Simulation summary

Calculations on the reaction N-H* + MoCl5 → N-MoCl4* + HCl at a full inhibitor layer of CF3COOH (bound by CF3COOH + NH2* → C2O2F3* + NH3; 3.4 per nm²), less one molecule per cell, on a-Si3N4 slab terminated by NH2 (4.3 nm⁻²) and NH (4.3 nm⁻²) (A = 1.16 nm² per cell) with HSE06-D3(BJ)//r²SCAN+rVV10 (remark: not checked against measurements; its edge-sharing tetrahedra may be unusually reactive; one patch of a glass that a learned potential made; the slab has a lower form) yield an apparent barrier (transition state vs. separated reactants) of 0.20 eV, an activation barrier from the adsorbed state of 1.34 eV, a change in transition-state energy on inhibition, inhibited minus uninhibited, most favourable site on each surface of 1.47 eV, a reaction energy to the adsorbed products, relative to the separated reactants of -0.06 eV and a net reaction energy with reactants and products at infinite separation of -0.15 eV.